crystal & symmetry & system & theory & remark & result \\
\hline
GaInZnO$_{4}$ & R3m & zirconium-on-indium substitution (ZrIn), ordered host, 1×10²⁰ defects per cm³ in charge state +1, excluding free-carrier scattering & r2SCAN + T-matrix and Boltzmann transport & this method missed its lab check on dopants that give free carriers; the defect's scattering is probably a little low; the change in the bonds probably reaches beyond the atoms calculated; the real, disordered material conducts heat much less well & mean phonon-defect scattering rate from the force-constant change alone (0.5 THz) 0.0032 ns⁻¹; mean phonon-defect scattering rate from the force-constant change alone (1 THz) 0.050 ns⁻¹; mean phonon-defect scattering rate from the force-constant change alone (1.5 THz) 0.29 ns⁻¹; mean phonon-defect scattering rate from the force-constant change alone (2 THz) 6.1 ns⁻¹ \\
baddeleyite-type HfO$_{2}$ & - & nitrogen-on-oxygen substitution (NO), 3-fold O site, q = +4, 1 unpaired electron, N displaced off the site like an interstitial adjacent to a vacancy, without free-carrier scattering, 1e20 cm⁻³ & PBEsol (partly with r2SCAN force constants) + T-matrix and Boltzmann transport & the same calculation in r2SCAN missed its lab check on dopants that give free carriers; the defect's scattering is probably a little low; leaves out scattering by the defect's spin or reorientation; the host's anharmonic force constants fit less well than usual & mean phonon-defect scattering rate from the force-constant change alone (1.5 THz) 11 ns⁻¹; mean phonon-defect scattering rate from the force-constant change alone (2 THz) 36 ns⁻¹; mean phonon-defect scattering rate from the force-constant change alone (3 THz) 100 ns⁻¹; mean phonon-defect scattering rate from the force-constant change alone (4 THz) 130 ns⁻¹; mean phonon-defect scattering rate from the force-constant change alone (6 THz) 160 ns⁻¹; mean phonon-defect scattering rate from the force-constant change alone (8 THz) 170 ns⁻¹ \\
wurtzite BeO & - & interstitial arsenic atom (As$_{i}$), defects of charge +3 at 1 × 10²⁰ cm⁻³, no scattering by free electrons or holes & PBEsol (partly with r2SCAN force constants) + T-matrix and Boltzmann transport & the same calculation in r2SCAN missed its lab check on dopants that give free carriers; the defect's scattering is probably a little low & mean phonon-defect scattering rate from the force-constant change alone (3 THz) 4.2 ns⁻¹; mean phonon-defect scattering rate from the force-constant change alone (4 THz) 26 ns⁻¹; mean phonon-defect scattering rate from the force-constant change alone (6 THz) 140 ns⁻¹; mean phonon-defect scattering rate from the force-constant change alone (8 THz) 260 ns⁻¹; mean phonon-defect scattering rate from the force-constant change alone (12 THz) 250 ns⁻¹; mean phonon-defect scattering rate from the force-constant change alone (16 THz) 290 ns⁻¹ \\
wurtzite GaN & P63mc & Ni on Ga's site, charge -1, 2 unpaired electrons, no free-carrier scattering, 1e20 defects/cm³ & PBEsol (partly with r2SCAN force constants) + T-matrix and Boltzmann transport & the same calculation in r2SCAN missed its lab check on dopants that give free carriers; the defect's scattering is probably a little low; leaves out scattering by the defect's spin or reorientation; from a small supercell, whose images affect the defect strongly; sensitive to a small gap between the defect's levels & mean phonon-defect scattering rate from the force-constant change alone (1 THz) 0.32 ns⁻¹; mean phonon-defect scattering rate from the force-constant change alone (1.5 THz) 1.9 ns⁻¹; mean phonon-defect scattering rate from the force-constant change alone (2 THz) 8.2 ns⁻¹; mean phonon-defect scattering rate from the force-constant change alone (3 THz) 82 ns⁻¹; mean phonon-defect scattering rate from the force-constant change alone (4 THz) 72 ns⁻¹; mean phonon-defect scattering rate from the force-constant change alone (6 THz) 44 ns⁻¹ \\
2H-AlN & - & cobalt-on-aluminum substitution (CoAl), defect charge +1, spin moment 5 μ$_{B}$, concentration 1·10²⁰ cm⁻³, neglecting scattering by free electrons and holes & PBEsol (partly with r2SCAN force constants) + T-matrix and Boltzmann transport & the same calculation in r2SCAN missed its lab check on dopants that give free carriers; the defect's scattering is probably a little low; leaves out scattering by the defect's spin or reorientation & mean phonon-defect scattering rate from the force-constant change alone (2 THz) 0.14 ns⁻¹; mean phonon-defect scattering rate from the force-constant change alone (3 THz) 0.65 ns⁻¹; mean phonon-defect scattering rate from the force-constant change alone (4 THz) 1.9 ns⁻¹; mean phonon-defect scattering rate from the force-constant change alone (6 THz) 11 ns⁻¹; mean phonon-defect scattering rate from the force-constant change alone (8 THz) 36 ns⁻¹; mean phonon-defect scattering rate from the force-constant change alone (12 THz) 55 ns⁻¹ \\
zinc-blende AlSb & - & molybdenum-on-aluminum substitution (MoAl), defect charge +1, spin moment 2 μ$_{B}$, concentration 1·10²⁰ cm⁻³, neglecting scattering by free electrons and holes & r2SCAN + T-matrix and Boltzmann transport & this method missed its lab check on dopants that give free carriers; the defect's scattering is probably a little low; leaves out scattering by the defect's spin or reorientation & mean phonon-defect scattering rate from the force-constant change alone (0.5 THz) 0.052 ns⁻¹; mean phonon-defect scattering rate from the force-constant change alone (1 THz) 0.91 ns⁻¹; mean phonon-defect scattering rate from the force-constant change alone (1.5 THz) 7.4 ns⁻¹; mean phonon-defect scattering rate from the force-constant change alone (2 THz) 35 ns⁻¹; mean phonon-defect scattering rate from the force-constant change alone (3 THz) 43 ns⁻¹ \\
rutile SnO$_{2}$ & P4$_{2}$/mnm & copper-on-tin substitution (CuSn), defect charge -1, spin moment 2 μ$_{B}$, concentration 1·10²⁰ cm⁻³, neglecting scattering by free electrons and holes & r2SCAN + T-matrix and Boltzmann transport & this method missed its lab check on dopants that give free carriers; the defect's scattering is probably a little low; leaves out scattering by the defect's spin or reorientation & mean phonon-defect scattering rate from the force-constant change alone (1.5 THz) 0.34 ns⁻¹; mean phonon-defect scattering rate from the force-constant change alone (2 THz) 1.1 ns⁻¹; mean phonon-defect scattering rate from the force-constant change alone (3 THz) 14 ns⁻¹; mean phonon-defect scattering rate from the force-constant change alone (4 THz) 46 ns⁻¹; mean phonon-defect scattering rate from the force-constant change alone (6 THz) 44 ns⁻¹; mean phonon-defect scattering rate from the force-constant change alone (8 THz) 66 ns⁻¹ \\
zinc-blende AlP & - & interstitial boron atom (B$_{i}$), defects of charge +1 at 1 × 10²⁰ cm⁻³, no scattering by free electrons or holes & r2SCAN + T-matrix and Boltzmann transport & this method missed its lab check on dopants that give free carriers; the defect's scattering is probably a little low & mean phonon-defect scattering rate from the force-constant change alone (1 THz) 0.32 ns⁻¹; mean phonon-defect scattering rate from the force-constant change alone (1.5 THz) 2.3 ns⁻¹; mean phonon-defect scattering rate from the force-constant change alone (2 THz) 14 ns⁻¹; mean phonon-defect scattering rate from the force-constant change alone (3 THz) 180 ns⁻¹; mean phonon-defect scattering rate from the force-constant change alone (4 THz) 96 ns⁻¹; mean phonon-defect scattering rate from the force-constant change alone (6 THz) 71 ns⁻¹ \\
zinc-blende InP & F-43m & Cr on In's site, neutral, 3 unpaired electrons, 1e20 defects/cm³ & r2SCAN + T-matrix and Boltzmann transport & this method missed its lab check; leaves out scattering by the defect's spin or reorientation; rough, as its electronic state depends on the k-points & mean phonon-defect scattering rate from the force-constant change alone (0.5 THz) 12 ns⁻¹; mean phonon-defect scattering rate from the force-constant change alone (1 THz) 220 ns⁻¹; mean phonon-defect scattering rate from the force-constant change alone (1.5 THz) 55 ns⁻¹; mean phonon-defect scattering rate from the force-constant change alone (2 THz) 42 ns⁻¹; mean phonon-defect scattering rate from the force-constant change alone (3 THz) 19 ns⁻¹ \\
corundum (Al$_{2}$O$_{3}$) & - & iron-on-aluminum substitution (FeAl), defect charge +1, spin moment 2 μ$_{B}$, concentration 1·10²⁰ cm⁻³, neglecting scattering by free electrons and holes & HSE06 (partly with r2SCAN force constants) + T-matrix and Boltzmann transport & the same calculation in r2SCAN missed its lab check on dopants that give free carriers; the defect's scattering is probably a little low; leaves out scattering by the defect's spin or reorientation; the change in the bonds probably reaches beyond the atoms calculated & mean phonon-defect scattering rate from the force-constant change alone (2 THz) 0.26 ns⁻¹; mean phonon-defect scattering rate from the force-constant change alone (3 THz) 1.5 ns⁻¹; mean phonon-defect scattering rate from the force-constant change alone (4 THz) 5.6 ns⁻¹; mean phonon-defect scattering rate from the force-constant change alone (6 THz) 43 ns⁻¹; mean phonon-defect scattering rate from the force-constant change alone (8 THz) 54 ns⁻¹; mean phonon-defect scattering rate from the force-constant change alone (12 THz) 72 ns⁻¹ \\
zinc-blende SiC & - & cobalt-on-silicon substitution (CoSi), uncharged, spin moment 1 μ$_{B}$ per defect, 1e20 defects per cm³ & PBEsol (partly with r2SCAN force constants) + T-matrix and Boltzmann transport & the same calculation in r2SCAN missed its lab check; leaves out scattering by the defect's spin or reorientation; rough, as its spin state depends on the k-points; rough, as an atom is too loosely held to be harmonic & mean phonon-defect scattering rate from the force-constant change alone (2 THz) 140 ns⁻¹; mean phonon-defect scattering rate from the force-constant change alone (3 THz) 140 ns⁻¹; mean phonon-defect scattering rate from the force-constant change alone (4 THz) 130 ns⁻¹; mean phonon-defect scattering rate from the force-constant change alone (6 THz) 110 ns⁻¹; mean phonon-defect scattering rate from the force-constant change alone (8 THz) 110 ns⁻¹; mean phonon-defect scattering rate from the force-constant change alone (12 THz) 71 ns⁻¹ \\
diamond-cubic Ge & - & substitutional iodine (IGe), defects of charge +1 at 1 × 10²⁰ cm⁻³, no scattering by free electrons or holes & HSE06 (partly with r2SCAN force constants) + T-matrix and Boltzmann transport & the same calculation in r2SCAN missed its lab check on dopants that give free carriers; rough, as its electronic state depends on the k-points; the force constants are rough & mean phonon-defect scattering rate from the force-constant change alone (0.5 THz) 0.20 ns⁻¹; mean phonon-defect scattering rate from the force-constant change alone (1 THz) 3.8 ns⁻¹; mean phonon-defect scattering rate from the force-constant change alone (1.5 THz) 63 ns⁻¹; mean phonon-defect scattering rate from the force-constant change alone (2 THz) 150 ns⁻¹; mean phonon-defect scattering rate from the force-constant change alone (3 THz) 80 ns⁻¹; mean phonon-defect scattering rate from the force-constant change alone (4 THz) 96 ns⁻¹ \\
cubic diamond (C) & - & interstitial magnesium atom (Mg$_{i}$), defects of charge -2 at 1 × 10²⁰ cm⁻³, no scattering by free electrons or holes & r2SCAN + T-matrix and Boltzmann transport & this method missed its lab check on dopants that give free carriers & mean phonon-defect scattering rate from the force-constant change alone (4 THz) 1.5 ns⁻¹; mean phonon-defect scattering rate from the force-constant change alone (6 THz) 9.0 ns⁻¹; mean phonon-defect scattering rate from the force-constant change alone (8 THz) 37 ns⁻¹; mean phonon-defect scattering rate from the force-constant change alone (12 THz) 240 ns⁻¹; mean phonon-defect scattering rate from the force-constant change alone (16 THz) 280 ns⁻¹; mean phonon-defect scattering rate from the force-constant change alone (24 THz) 220 ns⁻¹ \\